{"compound": "GdCBr", "space_group": "C2/m, no. 12", "method": "r²SCAN+rVV10", "atomic volume [Å³/atom]": 22.1}
{"compound": "SnMgSrCl6", "space_group": "P4_2nm, no. 102", "method": "r²SCAN+rVV10", "E_form [eV atom⁻¹]": -2.05}
{"compound": "AuAgPd6", "space_group": "C2/m, no. 12", "method": "r²SCAN", "average net Bader charge per Pd atom [e]": 0.00, "average net Bader charge per Ag atom [e]": 0.15, "average net Bader charge per Au atom [e]": -0.16}
{"compound": "Pt2Pd3Ba", "space_group": "P6/mmm, no. 191", "method": "r²SCAN", "plasma frequency ωp [eV]": 4.22, "RMS Fermi velocity [×10⁵ m/s]": 4.17, "figure of merit ρ0λ [×10⁻¹⁶ Ω m²]": 12.4, "minimum plasma energy ħω_p [eV]": 3.30, "maximum plasma frequency [eV]": 5.63, "ρλ along the most favorable axis [×10⁻¹⁶ Ω m²]": 7.16}
{"compound": "FeSb3(PO4)6", "space_group": "R3", "method": "r²SCAN+U", "atomic volume [Å³/atom]": 13.1}
{"compound": "Cs2KPaS4", "space_group": "P2/m", "method": "r²SCAN+rVV10 shifted to the HSE06 gap", "long-wavelength refractive index": 2.09, "clamped-ion dielectric permittivity ε(∞)": 4.37, "n(589 nm)": 2.20, "birefringence Δn at long wavelengths": 0.182, "Δn at 589 nm": 0.225, "Abbe number": 12}
{"compound": "Hg3Cs2S4", "space_group": "Ibam, no. 72", "method": "r²SCAN+rVV10", "NN Hg–S separation [Å]": 2.36, "NN Cs–S separation [Å]": 3.52}
{"compound": "MoKRbS4", "space_group": "P2_1/m, no. 11", "method": "r²SCAN + SOC", "spin splitting of the valence band [meV]": 0.00, "spin-splitting coefficient αVB [eV Å]": 0.00, "spin-orbit-induced spin splitting in the conduction band [meV]": 0.00, "spin-splitting strength α in the conduction band [eV Å]": 0.00}
{"compound": "MnSrSbO6", "space_group": "P312, no. 149", "method": "r²SCAN+U", "average net Bader charge per Sr atom [e]": 1.71, "average net Bader charge per Mn atom [e]": 2.04, "average net Bader charge per Sb atom [e]": 3.05, "average net Bader charge per O atom [e]": -1.13}
{"compound": "Al4ZrLa", "space_group": "F-43m, no. 216", "method": "r²SCAN", "average net Bader charge per La atom [e]": 1.02, "average net Bader charge per Zr atom [e]": 1.05, "average net Bader charge per Al atom [e]": -0.52}
{"compound": "C22H36CoN6O12", "space_group": "P-1", "method": "r²SCAN+rVV10 shifted to the HSE06 gap", "refractive index for 589 nm light polarised at an angle of 29° to the a-axis": 1.50, "refractive index at 589 nm at 25° to the c axis": 1.67, "refractive index n at 37° from [010] (λ = 589 nm)": 1.76}
{"compound": "RhY5Te4", "space_group": "I4/mmm, no. 139", "method": "r²SCAN+rVV10", "4d orbital population per Y atom (occupied states)": 2.1, "normalized first moment of the occupied Y 4d projected density of states about EF [eV]": -2.94, "4d orbital population per Rh atom (occupied states)": 8.4, "normalized first moment of the occupied Rh 4d projected density of states about EF [eV]": -2.70, "5s orbital population per Te atom (occupied states)": 1.6, "normalized first moment of the occupied Te 5s projected density of states about EF [eV]": -12.49}
{"compound": "BiScS2", "space_group": "P2/c", "method": "r²SCAN+rVV10", "ε2 at 0.5 eV excluding the intraband (Drude) term": 0.32, "ε2 at 0.75 eV excluding the intraband (Drude) term": 0.15, "ε2 at 1 eV excluding the intraband (Drude) term": 0.46, "ε2 at 1.25 eV excluding the intraband (Drude) term": 1.9, "ε2 at 1.5 eV excluding the intraband (Drude) term": 3.0, "ε2 at 2 eV excluding the intraband (Drude) term": 7.7}
{"compound": "Ni14MnAs", "space_group": "P4/mmm, no. 123", "method": "r²SCAN", "atomic volume [Å³/atom]": 10.9}
{"compound": "Pt2Ba3", "space_group": "P-3m1, no. 164", "method": "r²SCAN", "unscreened Drude plasma frequency ħω_p [eV]": 3.03, "energy of the lowest plasmon mode [eV]": 9.04, "solar absorptance αs (opaque) [%]": 58, "visible transmittance T_vis at a film thickness of 10 nm [%]": 50, "spectral width of the indefinite-permittivity range [eV]": 0.00, "absorptive part ε2 of the interband dielectric function averaged from 800 to 2500 nm": 18}
{"compound": "AlGaBi2O6", "space_group": "P2_1/c, no. 14", "method": "r²SCAN", "mean Bi Bader volume [Å³]": 15.9, "mean Ga Bader volume [Å³]": 6.8, "mean Al Bader volume [Å³]": 3.2, "mean O Bader volume [Å³]": 11.8}